DFT results

trigonal S1 Se1 Si1 (P3m1), +1.5% shear strain between [1-100] and [0001] by revPBE+D3 → theoretical direct gap E$_{g}$,dir 1.507 eV
hexagonal C1 S1 Ti2 (P6$_{3}$/mmc) by r2SCAN+rVV10 (remark: doubtful: it includes the strain energy of another functional's geometry) → ΔE$_{f}$ -1.5 eV per atom
Sr2HfSiO6 (Fm-3m) by PBEsol (remark: without LO-TO splitting) → highest Γ-point phonon frequency 851 cm⁻¹
WZ GaAs, -2.25% uniaxial strain along [11-20] by HSE06@PBE → theoretical electronic band gap 1.3 eV; vs expt.: unstrained GaAs (phase not stated): band gap 1.43 eV (near room temperature)